CaPb2WO6 [C2/m, monoclinic] by HSE06 (remark: doubtful: the cell and its end members may not have kept one structure) -> alloy formation enthalpy from the C2/m parent compounds Ca3WO6 and Pb3WO6 -38.81 meV atom⁻¹
Ca2PbWO6 [C2/m, monoclinic] by PBEsol (remark: doubtful: the cell and its end members may not have kept one structure) -> alloy formation enthalpy from the C2/m parent compounds Ca3WO6 and Pb3WO6 54.31 meV atom⁻¹